First-principles data

We ran r2SCAN on a (11-20) slab of Zn23TiSe24 [P3m1, No. 156] and found that its r2SCAN-calculated adsorption energy E_ads for CH3 is -0.06 eV. When a (10-14) slab of ScTaC2 [R-3m, No. 166] is calculated with r2SCAN, the r2SCAN-calculated adsorption energy E_ads for CH3 is 0.19 eV.